Computed values

With r2SCAN-D4/SMD//B3LYP-D4, we obtain for the breaking of the Si-O bond in a cluster model of SiO$_2$, Si(OH)$_3$-OSi(OH)$_3$, on reaction with HF in the aqueous phase (3 further explicit waters, etchant at 1 mol/L, associative path) (remark: this method missed its lab check) an activation free energy at 25 °C (largest rise from the reactants or any earlier minimum) of 47.8 kJ/mol and a log10 of the Eyring rate constant per bond (s⁻¹) at 25 °C and 1 M etchant of 4.4.